First-principles data

Formula & Symmetry & System & Method & Work function Φ [eV] \\
\hline
hexagonal Sc$_{2}$Hf$_{3}$BP$_{3}$ & P6$_{3}$/mcm & (11$\bar{2}$2) surface & DFT-PBEsol & 3.5 \\
Li2CuBi & F-43m & (210) surface & DFT (r2SCAN) & 3.6 \\
Mg5Cd2Ga & I4/mcm & (112) surface & DFT (r2SCAN) & 3.8 \\
orthorhombic Ta$_{5}$W$_{2}$Mo$_{2}$B$_{2}$ & Cmmm & (131) surface & DFT (r2SCAN) & 4.4 \\